At the HSE06-D3(BJ)//r2SCAN+rVV10 level, the reaction SiH3CH3(g) → SiH2CH3* + H* (dissociative adsorption) at two top atoms that surface each other across a trough (bare Si and bare Si) on otherwise H-covered Si(110) (1.25 nm² cell) (remark: not checked against measurements) shows an E_ads before reaction (negative = bound) of -0.40 eV and an E_rxn (product vs. separated reactants) of -2.57 eV.